Calculations on a substitutional Zr impurity at the Si site adjacent to F in an interstitial position in α-quartz silica (charge 0, spin 1/2, about C1 symmetry, nucleus: Zr with 4 O at 1.91 to 2.16 Å and 1 F at 2.07 Å, part of the defect, 2.16 Å from the atom with the most spin) with r2SCAN on HSE06 geometries (remark: the isotropic part lacks core polarization; in a test radical the isotropic part was over 25% off the all-electron value) yield an axial ⁹¹Zr hyperfine coupling b (A∥ = a + 2b) of -1.30 MHz. Calculations on an added Nb atom in Ti2AlN in P63/mmc (having taken the site of one Al, which it pushed off) with r²SCAN yield a magnetic moment of Nb of 0 μB, a relaxation volume of 16.0 Å³, a shortest Nb-Al distance of 2.69 Å and a shortest Nb-Ti distance of 2.84 Å. Calculations on Ru in an interstitial position in silicon carbodiimide nitride in Aea2 with DD-RSH-CAM (remark: a lower state may be missing; less sure for a partly filled d or f shell; this method missed its lab check) yield a transition level above valence band (-1/-2) of 5.42 eV and a transition level below conduction band (-1/-2) of 2.04 eV. With optB88-vdW//rev-vdW-DF2, we obtain for CO adsorbed on a (110) molybdenum surface already carrying 2.3 acetylacetonate groups per square nanometer (1.75 nm² cell, acac: acetylacetonate) (remark: the same calculation in rev-vdW-DF2 missed its lab check on clean surfaces; the layer has a lower arrangement that the search missed) an adsorption energy (negative if bound) of -1.85 eV.